Computed values

HISS run on orthorhombic ordered TaAs0.5P0.5 in Imm2, no. 44 finished: near-Fermi-level density of states (DOS, window half-width ≈ 0.2 eV) = 0.073 states/eV per atom
HISS run on V2NbC2 in C2/c finished: near-Fermi-level density of states (DOS, window half-width ≈ 0.2 eV) = 0.296 states/eV per atom
HSEsol+SOC run on trigonal Ga2CaSi2 in P-3m1, no. 164 finished: near-Fermi-level density of states (DOS, window half-width ≈ 0.2 eV) = 0.118 states/eV per atom
HSE run on orthorhombic CuAu4Si in Cmmm, no. 65 finished: near-Fermi-level density of states (DOS, window half-width ≈ 0.2 eV) = 0.261 states/eV per atom
LDA run on orthorhombic BaAsF in Cmcm, no. 63, (001) in-plane biaxial strain of +2%, no out-of-plane cell relaxation (remark: doubtful) finished: near-Fermi-level density of states (DOS, window half-width ≈ 0.2 eV) = 0.175 states/eV per atom
r²SCAN run on ZrSe2 in R-3m, on the lattice of ZrS2 finished: near-Fermi-level density of states (DOS, window half-width ≈ 0.2 eV) = 0.053 states/eV per atom
HSE12s run on ZrS in P4/nmm, -0.8% biaxial strain in the (110) plane finished: near-Fermi-level density of states (DOS, window half-width ≈ 0.2 eV) = 0.550 states/eV per atom
TM run on rhombohedral ZnCuAuBa in R3m, no. 160 finished: near-Fermi-level density of states (DOS, window half-width ≈ 0.2 eV) = 0.548 states/eV per atom, Fermi velocity averaged over the Fermi surface = 5.450 10⁵ m/s
PBEsol+SOC run on tetragonal InMg3N3 in P4/mmm, no. 123 finished: near-Fermi-level density of states (DOS, window half-width ≈ 0.2 eV) = 0.397 states/eV per atom
HSE run on monoclinic Mo5Sc in C2/m, no. 12, (001) in-plane biaxial strain of +0.75% finished: near-Fermi-level density of states (DOS, window half-width ≈ 0.2 eV) = 0.552 states/eV per atom, total energy per atom referenced to zero strain = 2.389 meV atom⁻¹, average in-plane stress (tensile positive) = 3.076 GPa
r²SCAN run on Hf2NbRu2Cu in P4mm finished: near-Fermi-level density of states (DOS, window half-width ≈ 0.2 eV) = 0.340 states/eV per atom, unscreened plasma energy averaged over polarisation directions = 2.850 eV, intraband plasma frequency ω_p (E ∥ ab) = 3.119 eV, directionally averaged resistivity–mean free path product = 31.89 10⁻¹⁶ Ω m², (ρλ)_ab = 26.30 10⁻¹⁶ Ω m²
GGA-PBEsol run on hexagonal Mo3Ta3Ge2Si in P-62m, no. 189 finished: near-Fermi-level density of states (DOS, window half-width ≈ 0.2 eV) = 0.350 states/eV per atom, G_VRH = 119.0 GPa, VRH-averaged elastic modulus E = 305.8 GPa, C11 = 393.1 GPa, C12 = 166.5 GPa, C13 = 168.2 GPa